Calculated properties

HSE12s predicts that a neutral Sn vacancy (V_Sn) in ordered BaAg2Sn0.5Ge1.5 [P-4m2] (simulation box of 40 atoms) has a density of states within about 0.4 eV of the Fermi level of 0.458 states/eV per atom.
SG4 gives the (100) surface of AgCu3 [P4/nmm] (6.8 Å film) a density of states within about 0.2 eV of the Fermi level of 0.304 states/eV per atom.
HISS predicts that a slab cut parallel to the (101) plane of SrNi4Sn2 (approx. thickness 8 Å, Cu instead of the outermost Ni) has a theoretical band gap of 0.00 eV.
vdW-DF-C09 predicts that a Cu5In(100) slab [Cmmm] (d_slab = 7.6 Å) (remark: doubtful: it includes the strain energy of another functional's geometry) has a surface energy of 1.81 J/m2.